Simulation summary

Q: What does r2SCAN meta-GGA give for Mo2NiAs (P21/m)?
A: The average first-shell bond length around the Mo site is 2.706 Å.